Formula	Space group	Theory	Volume-normalized absorption cross section of a small nanosphere in water (400–700 nm) [μm²/μm³]	Volume-normalized absorption cross section of a small nanosphere in water (700–1350 nm) [μm²/μm³]
Pd6In2B	Fm-3m	r2SCAN	22	3.5
ordered W₀.₀₆₂₅Mo₀.₉₃₇₅	Cmmm	r2SCAN	8.8	4.7
Sr₂IrIn₃	P6₃/mmc	r2SCAN	17	5.9
La₂Pd₃AuSn₂	P3m1	r2SCAN	20	9.8
Sc4GaCSb	Cmcm	r2SCAN	14	4.7
Hf2TiNi3	Pmmn	r2SCAN	13	5.2
La₈GeAs₃Te₄	R3̄m	r2SCAN+rVV10	9.8	12
SrCa2PdPt8	R-3m	r2SCAN	18	4.0
AgSn4Te5	I4/mmm	r2SCAN+rVV10	9.7	2.1
Cu₂Zn₂Ga	C2/m	r2SCAN	12	2.7
CuZn3	Cmcm	r2SCAN	11	4.0
Sr3Au8Sn3	Pnnm	r2SCAN	20	4.8
TiNb₂Ga₄	I4/mmm	r2SCAN	12	4.6
AgZn	Cmcm	r2SCAN	18	2.5
NiPdB	Fdd2	r2SCAN	17	5.4
MgZn₂Al	Cmcm	r2SCAN	5.7	2.5
PdAl₆	Cmcm	r2SCAN	7.0	1.6
SrPtIn	P6̄2m	r2SCAN	23	6.7
Ni₂IrSi	Fmmm	r2SCAN	12	3.8
CsNi2F6	Fd-3m	r2SCAN+U	5.8	23
CaLaIr	Pnma	r2SCAN	15	7.1
Y₄Bi₃Se	Cmmm	r2SCAN+rVV10	11	5.3
Sc₃GeSe₂	Immm	r2SCAN	15	9.4
NbPd₄Zn₅	P4/mmm	r2SCAN	20	4.2
BaNiSb₂	Cmcm	r2SCAN+rVV10	20	7.6
BiP	C2/m	r2SCAN+rVV10	15	3.4
La₂RhAg₂	C2/m	r2SCAN	17	6.4
Ni₃Cu₂Al₂	C2/m	r2SCAN	22	4.4
Ta₂WRu	Fm3̄m	r2SCAN	8.1	2.5
Sc₈C₃NS₄	R3̄m	r2SCAN	10	3.6
Sc₂IrAuGa₄	Amm2	r2SCAN	14	5.1
Hf₅NbZn₄	P4/mmm	r2SCAN	13	5.2